Computed values

| crystal | symmetry | method | calculated direct gap E_g^dir [eV] | calculated electronic band gap E_g with SOC included [eV] | D_calc [g cm⁻³] | E_hull (compound itself excluded from the hull) [meV per atom] | experimental value |
|---|---|---|---|---|---|---|---|
| InN (indium mononitride) | F-43m | HSE06 hybrid DFT | 0.50 | 0.50 | 6.91 | 90 | band gap 0.61 eV (zincblende, direct), density 6.97 g/cm³ (cubic, X-ray) |
| SrCu2TiO4 | P-1 | HSE06 hybrid DFT | 3.13 | 2.79 | 4.80 | 99 | - |